First-principles data

According to r²SCAN, the (110) surface plane of tetragonal ordered Ta$_2$W$_{2.5}$Mo$_{0.5}$ (space group P4/mmm) (6.8 Å film) has a density of states within about 0.2 eV of the Fermi level of 0.899 states/eV per atom.
According to GGA-PBEsol, the (110) surface of Ta3VW4 (space group P4/mmm) (4.5 Å film) (remark: doubtful) has a density of states within about 0.2 eV of the Fermi level of 1.189 states/eV per atom.
According to GGA-PBEsol, the (010) surface plane of monoclinic intermetallic FeIr$_4$Rh$_3$ (space group C2/m) (6.7 Å film) has a density of states within about 0.2 eV of the Fermi level of 1.406 states/eV per atom, a spin polarisation near the Fermi level of 2.56 % and a largest spin moment on one atom of 2.897 μB.
According to r²SCAN+SOC, the (100) surface plane of orthorhombic intermetallic CaPdBi (space group Pnma) (3.7 Å film) has a density of states within about 0.2 eV of the Fermi level of 0.645 states/eV per atom.
At the PBEsol+U+SOC level, DyNi2Si2 (space group I4/mmm) shows a density of states within about 0.2 eV of the Fermi level of 0.613 states/eV per atom, a largest spin moment on one atom of 4.900 μB and a largest orbital moment on one atom, in size of 2.237 μB.
According to GGA-PBEsol, the (001) surface plane of tetragonal Ba$_4$InO (barium indium oxide) (space group I4$_1$/a) (4.5 Å film) has a density of states within about 0.2 eV of the Fermi level of 0.781 states/eV per atom.
At the HISS level, the (101) surface plane of tetragonal intermetallic Hf$_5$Fe$_4$Cu (space group P4/mmm) (9.1 Å film) shows a density of states within about 0.2 eV of the Fermi level of 0.411 states/eV per atom.
According to GGA-PBEsol, a (001) film of intermetallic PdNi (about 9 Å thick ({311} on the underlying cubic axes), with Co for the outermost Pd) has a density of states within about 0.2 eV of the Fermi level of 1.544 states/eV per atom, a spin polarisation near the Fermi level of -78.01 % and a largest spin moment on one atom of 1.929 μB.
According to r²SCAN, YPtZnAl2 (space group I4mm) has a density of states within about 0.2 eV of the Fermi level of 0.460 states/eV per atom.
According to r²SCAN, hexagonal Sc$_3$GaO (scandium gallium oxide) (space group P6$_3$/mmc) has a density of states within about 0.2 eV of the Fermi level of 1.003 states/eV per atom.
At the HSE level, the (100) surface of Mn4GaAl (space group Cmmm) (5.8 Å film) shows a density of states within about 0.2 eV of the Fermi level of 0.308 states/eV per atom and a largest spin moment on one atom of 3.954 μB.
At the AM05 level, a (0001) film of lithium (about 15 Å thick, with Ag for the outermost Li) shows a density of states within about 0.2 eV of the Fermi level of 0.376 states/eV per atom.
At the SCAN+rVV10 level, the (001) surface plane of tetragonal intermetallic Pt$_2$Cu (space group I4/mmm) (16.7 Å film) shows a density of states within about 0.2 eV of the Fermi level of 1.317 states/eV per atom.
At the r²SCAN level, the (10$\bar{1}$0) surface plane of trigonal Nb$_6$C$_5$N (space group P$\bar{3}$1m) (13.8 Å film) shows a density of states within about 0.2 eV of the Fermi level of 0.486 states/eV per atom.
At the N12 level, Sc5Bi4Te (space group I4/m) shows a density of states within about 0.2 eV of the Fermi level of 0.346 states/eV per atom.
At the r²SCAN+SOC level, the (110) surface of BaYIn2 (space group P4/mmm) (5.5 Å film) shows a density of states within about 0.2 eV of the Fermi level of 0.801 states/eV per atom.
At the r²SCAN+SOC level, the (0001) surface plane of rhombohedral intermetallic Y$_4$Ru$_2$Ag (space group R$\bar{3}$m) (7.7 Å film) shows a density of states within about 0.2 eV of the Fermi level of 0.552 states/eV per atom.
According to GGA-PBEsol, the (100) surface plane of tetragonal intermetallic RuRh$_2$Pt (space group I4/mmm) (3.8 Å film) has a density of states within about 0.2 eV of the Fermi level of 1.907 states/eV per atom.
At the GGA-PBEsol level, the (110) surface plane of tetragonal intermetallic Sc$_2$RhZn (space group P4/mmm) (6.8 Å film) shows a density of states within about 0.2 eV of the Fermi level of 0.931 states/eV per atom.
According to optB86b-vdW, tetragonal intermetallic NiBi$_4$ (space group P4/nbm) has a density of states within about 0.2 eV of the Fermi level of 0.486 states/eV per atom.
At the DFT-LDA level, a sheet of rhombohedral Zr$_3$NbS$_8$ (zirconium niobium sulfide) (space group R$\bar{3}$m) (2 layers) shows a density of states within about 0.2 eV of the Fermi level of 0.400 states/eV per atom.
At the HISS level, the (100) surface of Ti4CuBi2 (space group I4/mcm) (10.5 Å film) shows a density of states within about 0.2 eV of the Fermi level of 0.649 states/eV per atom.
At the BEEF-vdW level, the (111) surface of Pd6Zn2B (space group Fm-3m) (13.7 Å film) shows a density of states within about 0.2 eV of the Fermi level of 0.239 states/eV per atom.
According to vdW-DF-cx, the (10$\bar{1}$0) surface plane of hexagonal SrCu$_3$Si$_2$ (strontium copper silicide) (space group P6$_3$/mmc) (10.4 Å film) has a density of states within about 0.2 eV of the Fermi level of 0.341 states/eV per atom.